DFT results

Calculations on the band of the antisymmetric C-H stretch of CH3 bonded to O (4 modes per cell) at the reacting site after the step N-H* + SiPh(OMe)3 → N-SiPh(OMe)2* + MeOH on β-Si3N4(0001) surface terminated with 6.0 NH2 and 6.0 NH per nm² (1.5 nm² supercell) with rev-vdW-DF2 (remark: such values missed their lab check in r2SCAN+rVV10; the product may have lower forms) yield an intensity-weighted band centre (harmonic) of 2983 cm⁻¹.